DFT results

niobium vanadium oxide NbVO₅ (Cm), under biaxial strain of -2.4% in the (001) plane
functional: DFT (PBEsol)
remark: doubtful
hole mass (harmonic mean over directions): 2.125 m_e